DFT results

[DFT (r2SCAN)] ScAl (#221), vacancy-mediated La diffusion, starting from an La_Al–V_Al pair, whose minimum-energy arrangement puts La on the Sc sublattice (remark: not checked against measurements; may not be converged with the cell's size; the host rearranges differently round the pair and the lone vacancy): vacancy–solute binding energy, positive for attraction = 1.21 eV
[DFT (r2SCAN)] Ti2AlN (#194), vacancy-mediated Cd diffusion, Al-site substitutional–vacancy pair, vacancy also on the Al site (remark: not checked against measurements): vacancy–solute binding energy, positive for attraction = 0.08 eV
[RPBE on r2SCAN geometries] NbAl3 (#139), vacancy-mediated Ni diffusion, Al-site substitutional–vacancy pair, vacancy also on the Al site (remark: not checked against measurements): vacancy–solute binding energy, positive for attraction = -0.21 eV
[RPBE on r2SCAN geometries] Ni2Al3 (P-3m1), In migration by the vacancy mechanism, on Al's site, paired with a vacancy of Al (remark: not checked against measurements; the host rearranges differently round the pair and the lone vacancy; in the lowest pair an atom of Ni has filled the Al vacancy and left its own site empty): vacancy–solute binding energy, positive for attraction = 0.41 eV
[DFT (r2SCAN)] OsAl (#221), vacancy-mediated Ti diffusion, starting from an Ti_Os–V_Os pair, whose minimum-energy arrangement puts Ti on the Al sublattice (remark: not checked against measurements; the host rearranges differently round the pair and the lone vacancy): vacancy–solute binding energy, positive for attraction = 0.67 eV